transition-state theory on ωB97M-V//r2SCAN+rVV10 run on bare amorphous HfO2 substrate, reaction Ru(dmbd)(CO)3 → RuC9H10O3* (in which its C bonds to the surface's O; Ru(dmbd)(CO)3 = tricarbonyl(2,3-dimethylbutadiene)ruthenium), 10 Pa gas pressure, 1.19 nm² cell (remark: r2SCAN+rVV10 missed its lab check on sticking probabilities; one patch of a glass that a learned potential made) finished: activation energy of the reaction from the adsorbed state, from the local Arrhenius slope at 250 °C = 0.70 eV, log10 of the surface reaction rate constant relative to the adsorbed state, k in s⁻¹, T = 250 °C = 5.0, log10 of the backward rate constant (s⁻¹) at 250 °C = 6.0, lg(r_f / s⁻¹) per site, reverse reaction excluded, T = 250 °C = 2.4
transition-state theory on rev-vdW-DF2//r2SCAN+rVV10 run on amorphous SiO2 with 4.1 OH/nm², reaction O-H* + HfCl4 → O-HfCl3* + HCl at a full inhibitor layer of (dimethylamino)dimethyl(3,3,3-trifluoropropyl)silane (bound by SiMe2(C2H4CF3)(NMe2) + H* → SiC5H10F3* + C2H7N; 2.1 per nm²), 10 Pa gas pressure, 1.45 nm² cell (remark: not checked against measurements; one patch of a glass that a learned potential made; the slab has a lower form; with estimated vibrations) finished: activation energy of the reaction from the adsorbed state, from the local Arrhenius slope at 250 °C = 0.82 eV, log10 of the surface reaction rate constant relative to the adsorbed state, k in s⁻¹, T = 250 °C = 5.2, log10 of the backward rate constant (s⁻¹) at 250 °C = 11.1, log10 of the reaction probability at 250 °C = -8.2
transition-state theory on r2SCAN+rVV10 run on β-Si3N4(0001) with 6.0 Si-H and 6.0 NH per nm², reaction N-H* + Hf(NMe2)4 → N-Hf(NMe2)3* + HNMe2 (Hf(NMe2)4 = tetrakis(dimethylamido)hafnium), 1.50 nm² cell, gas at 10 Pa (remark: this method missed its lab check on sticking probabilities) finished: activation energy of the reaction from the adsorbed state, from the local Arrhenius slope at 250 °C = 1.06 eV, log10(ν / s⁻¹) of the reaction out of the adsorbed state at 250 °C = 10.0, log10 of the surface reaction rate constant relative to the adsorbed state, k in s⁻¹, T = 250 °C = -0.2, log10 of the backward rate constant (s⁻¹) at 250 °C = 12.2, log10 of the reaction probability at 250 °C = -14.1
transition-state theory on r2SCAN+rVV10 run on bare (100) face of TiN, reaction [C4H9S]* + InCp → C5H5* + [C4H9S]In (InCp = (cyclopentadienyl)indium) at a full inhibitor layer of butanethiol (bound by BuSH → C4H9S* + ½ H2; 5.6 per nm²), 10 Pa gas pressure, 1.78 nm² cell (remark: not checked against measurements; from a constrained structure, not a true saddle; the reference layer relaxed to a lower form; with estimated vibrations) finished: activation energy of the reaction from the adsorbed state, from the local Arrhenius slope at 250 °C = 3.57 eV, log10 of the surface reaction rate constant relative to the adsorbed state, k in s⁻¹, T = 250 °C = -21.9, log10 of the reaction probability at 250 °C = -36.5
transition-state theory on rev-vdW-DF2//r2SCAN+rVV10 run on bare Ru(0001), reaction Ru(tmm)(CO)3 → Ru(tmm)(CO)2* + CO* (Ru(tmm)(CO)3 = tricarbonyl(trimethylenemethane)ruthenium) at a full inhibitor layer of p-toluidine (bound by toluidine → C7H8N* + ½ H2; 1.9 per nm²), less one molecule per cell,, 1.57 nm² cell, gas at 10 Pa (remark: not checked against measurements; an unconfirmed saddle; with estimated vibrations) finished: activation energy of the reaction from the adsorbed state, from the local Arrhenius slope at 250 °C = 0.56 eV, log10 of the surface reaction rate constant relative to the adsorbed state, k in s⁻¹, T = 250 °C = 7.7, log10 of the backward rate constant (s⁻¹) at 250 °C = 6.3, lg(r_f / s⁻¹) per site, reverse reaction excluded, T = 250 °C = 4.2
transition-state theory on rev-vdW-DF2//r2SCAN+rVV10 run on clean W(110) surface, reaction C2H5S* + H2O → EtSH + OH* at a full inhibitor layer of ethanethiol (bound by EtSH → C2H5S* + ½ H2; 6.1 per nm²), 10 Pa gas pressure, 1.48 nm² cell (remark: r2SCAN+rVV10 missed its lab check on layers' densities and losses) finished: activation energy of the reaction from the adsorbed state, from the local Arrhenius slope at 250 °C = 0.38 eV, log10 of the surface reaction rate constant relative to the adsorbed state, k in s⁻¹, T = 250 °C = 4.5, log10 of the backward rate constant (s⁻¹) at 250 °C = 12.0, −k_B d ln k_des/d(1/T) of the gaseous product at 250 °C = 1.12 eV, log10 of the rate coefficient for desorption of the gaseous product in s⁻¹ at 250 °C = 7.5, log10 of the reaction probability at 250 °C = -12.6
transition-state theory on r2SCAN+rVV10 run on model ruthenium native oxide, disordered RuO2 on Ru(0001), OH density 3.8 per nm², reaction Ru(EtCp)2 → C14H17Ru* + H* (by C-H scission; Ru(EtCp)2 = bis(ethylcyclopentadienyl)ruthenium) at a full inhibitor layer of acetic acid (bound by AcOH + OH* → C2H3O2* + H2O; 3.8 per nm²), 10 Pa gas pressure, 1.57 nm² cell (remark: not checked against measurements; an unconfirmed saddle; one patch of a glass that a learned potential made; with estimated vibrations) finished: activation energy of the reaction from the adsorbed state, from the local Arrhenius slope at 250 °C = 1.75 eV, log10(ν / s⁻¹) of the reaction out of the adsorbed state at 250 °C = 13.5, log10 of the surface reaction rate constant relative to the adsorbed state, k in s⁻¹, T = 250 °C = -3.3, log10 of the backward rate constant (s⁻¹) at 250 °C = 5.5, lg(r_f / s⁻¹) per site, reverse reaction excluded, T = 250 °C = -7.0
transition-state theory on rev-vdW-DF2//r2SCAN+rVV10 run on OH-terminated a-MoO3 (4.1 OH/nm²) as a model for molybdenum native oxide, reaction C4H10O3P* + H2 → BuPO3H2 + H* at a full inhibitor layer of butylphosphonic acid (bound by BuPO3H2 + OH* → PC4H10O3* + H2O; 3.4 per nm²), 10 Pa gas pressure, 1.46 nm² cell (remark: r2SCAN+rVV10 missed its lab check on layers' densities and losses; an upper limit; from a constrained structure, not a true saddle; one patch of a glass that a learned potential made; the reference surface relaxed to a lower form; with estimated vibrations) finished: activation energy of the reaction from the adsorbed state, from the local Arrhenius slope at 250 °C = 1.38 eV, log10 of the surface reaction rate constant relative to the adsorbed state, k in s⁻¹, T = 250 °C = -1.6, log10 of the reaction probability at 250 °C = -14.4
transition-state theory on rev-vdW-DF2//r2SCAN+rVV10 run on bare Cu(111), reaction [C4H9S]* + HfCp2Me2 → Me* + [C4H9S]Hf(C5H5)2Me (HfCp2Me2 = bis(cyclopentadienyl)dimethylhafnium) at a full inhibitor layer of butanethiol (bound by BuSH → C4H9S* + ½ H2; 6.1 per nm²), less one molecule per cell,, 1.48 nm² cell, gas at 10 Pa (remark: not checked against measurements; a structure isn't fully relaxed; from a constrained structure, not a true saddle; with estimated vibrations) finished: activation energy of the reaction from the adsorbed state, from the local Arrhenius slope at 250 °C = 4.00 eV, log10 of the surface reaction rate constant relative to the adsorbed state, k in s⁻¹, T = 250 °C = -26.5, log10 of the reaction probability at 250 °C = -40.5